Calculated properties

* cubic W (Pm-3n, No. 223), C interstitial, in equilibrium with CH4 and H2 at 1 bar each, compound phases excluded: r2SCAN+rVV10 on rescaled r2SCAN geometries (remark: the same calculation in r2SCAN missed its lab check on heats of solution) log10 of the solubility in C atoms per host atom (100 °C) -31.6, log10 of the solubility in C atoms per host atom (400 °C) -14.9, log10 of the solubility in C atoms per host atom (800 °C) -7.0